| crystal | space group | method | Voigt–Reuss–Hill shear modulus [GPa] | polycrystalline Young's modulus (Hill) [GPa] | Poisson's ratio ν_H in the Hill approximation | v_L (polycrystal) [km s⁻¹] | polycrystalline transverse sound velocity [km s⁻¹] | Θ_D (elastic) [K] |
|---|---|---|---|---|---|---|---|---|
| CsLiCd3O4 | #8 | MACE-MPA-0 (machine-learned potential) | 23.65 | 62.53 | 0.322 | 3.910 | 2.004 | 260.2 |